compound; symmetry; case; method; remark; result
L21 ZrAu2In; -; Cu_{Au}, 1 in 16; r²SCAN; -; "lattice parameter along the a axis 6.751 Å; ⟨dNN⟩ (dopant site, 8-fold coordination) 2.883 Å; ΔV_atom/V_atom -0.821 %"
LaPtSiGe; Amm2; -; BEEF-vdW; -; density of states within about 0.4 eV of the Fermi energy 0.392 states/eV per atom
RuRhAl2; Fm-3m; -; GGA-PBEsol; -; E_form -0.91 eV atom⁻¹
Zr2Pt3PdSi4; P-4m2; neutral Pd_{i}, 40-atom cell, from the pure elements; MS1; doubtful: it includes the strain energy of another functional's geometry; formation enthalpy 2.01 eV